Rh3NiNa2F12 (space group R-3m) by r2SCAN+U => formation enthalpy -2.0 eV/atom
In4MgCa (space group Immm) by r²SCAN => formation enthalpy -0.3 eV/atom
Ir4Y5Si10 (space group P4/mbm) by r²SCAN => formation enthalpy -0.9 eV/atom
Cs2Ti2O5 (cesium dititanate) (space group C2/m) by r²SCAN => formation enthalpy -2.9 eV/atom
CoCs3I5 (space group Pnma) by r2SCAN+U+rVV10 => formation enthalpy -1.3 eV/atom
Al2ZnCr (space group I4/mmm) by r²SCAN => formation enthalpy -0.1 eV/atom
Ag2CoRb3H9 (space group R-3m) by r²SCAN => formation enthalpy -0.1 eV/atom
Al8Y (space group Pnma) by r²SCAN => formation enthalpy -0.1 eV/atom
CaZn3O4 (space group Amm2) by r²SCAN => formation enthalpy -1.9 eV/atom
Co5RhIr6 (space group Immm) by r²SCAN => formation enthalpy 0.1 eV/atom
Sc3InCN (space group P-3m1) by r²SCAN => formation enthalpy -1.1 eV/atom
Pd4La2As3Te (space group P-4m2) by r²SCAN => formation enthalpy -0.9 eV/atom
PaK2Si3O9 (space group P6_3/m) by r²SCAN => formation enthalpy -3.0 eV/atom
PdAgBaF6 (space group P1) by r²SCAN => formation enthalpy -2.3 eV/atom
YCa3 (space group P-6m2) by r²SCAN => formation enthalpy 0.1 eV/atom
CoTeSe (space group P3m1) by r2SCAN+rVV10 => formation enthalpy -0.2 eV/atom